tetragonal Ga5Mn2Ti (I4/mmm), (1 0 0) facet, 3.8-Å-thick slab by PBEsol -> average nearest-neighbor distance 2.568 Å, slab thickness between the outermost nuclei 2.166 Å, min. internuclear distance 2.540 Å
orthorhombic InAgS2, (1 0 0) facet, 3.5-Å-thick slab by HSE06 -> average nearest-neighbor distance 2.384 Å, slab thickness between the outermost nuclei 2.445 Å, min. internuclear distance 2.381 Å
orthorhombic Rh2Mo (Pnma), (0 0 1) facet, 16.4-Å-thick slab by r2SCAN -> average nearest-neighbor distance 2.611 Å, slab thickness between the outermost nuclei 15.19 Å, min. internuclear distance 2.536 Å
tetragonal Mo5W4Ta (P4/mmm), (1 0 1) facet, 12.4-Å-thick slab by r2SCAN -> average nearest-neighbor distance 2.652 Å, slab thickness between the outermost nuclei 11.51 Å, min. internuclear distance 2.559 Å
orthorhombic GaSc4N5 (Immm), (0 1 0) facet, 4.5-Å-thick slab by r2SCAN -> average nearest-neighbor distance 2.131 Å, slab thickness between the outermost nuclei 2.686 Å, min. internuclear distance 2.086 Å
cubic MnMoV2 (Fm-3m), (1 1 0) facet, 8.3-Å-thick slab by PBEsol -> average nearest-neighbor distance 2.446 Å, slab thickness between the outermost nuclei 6.317 Å, min. internuclear distance 2.389 Å
trigonal Ag3CaSr2 (P-3m1), (10-10) facet, 4.6-Å-thick slab by r2SCAN -> average nearest-neighbor distance 3.062 Å, slab thickness between the outermost nuclei 3.749 Å, min. internuclear distance 2.907 Å
rhombohedral Zr2C (R-3m), (11-20) facet, 8.3-Å-thick slab by r2SCAN -> average nearest-neighbor distance 2.216 Å, slab thickness between the outermost nuclei 6.625 Å, min. internuclear distance 2.147 Å
monoclinic Sn3Ir2 (C2/c), (1 1 0) facet, 10.3-Å-thick slab by r2SCAN -> average nearest-neighbor distance 2.581 Å, slab thickness between the outermost nuclei 8.821 Å, min. internuclear distance 2.559 Å
hexagonal In2Mg3Ca3 (P-62m), (10-10) facet, 20.8-Å-thick slab by r2SCAN -> average nearest-neighbor distance 3.152 Å, slab thickness between the outermost nuclei 19.56 Å, min. internuclear distance 3.058 Å
Mn2FeAl3 (P4/mmm), (101) surface, 5.4 Å film by PBEsol -> average nearest-neighbor distance 2.516 Å, slab thickness between the outermost nuclei 4.872 Å, min. internuclear distance 2.469 Å
orthorhombic Ir2Mo (Pnma), (1 0 0) facet, 7.1-Å-thick slab by r2SCAN -> average nearest-neighbor distance 2.642 Å, slab thickness between the outermost nuclei 5.340 Å, min. internuclear distance 2.611 Å
Sr2ScSbO6 (P21/c), (010) surface, 11.4 Å film by HSE06 -> average nearest-neighbor distance 2.053 Å, slab thickness between the outermost nuclei 10.53 Å, min. internuclear distance 1.870 Å
hexagonal Li3As (P63/mmc), (0001) facet, 15.6-Å-thick slab by PBEsol -> average nearest-neighbor distance 2.529 Å, slab thickness between the outermost nuclei 14.03 Å, min. internuclear distance 2.497 Å
tetragonal RhNb8 (I4/mmm), (1 1 0) facet, 13.7-Å-thick slab by r2SCAN -> average nearest-neighbor distance 2.772 Å, slab thickness between the outermost nuclei 11.35 Å, min. internuclear distance 2.724 Å
tetragonal TaHfSi (P4/nmm), (1 0 0) facet, 11.3-Å-thick slab by r2SCAN -> average nearest-neighbor distance 2.698 Å, slab thickness between the outermost nuclei 9.631 Å, min. internuclear distance 2.668 Å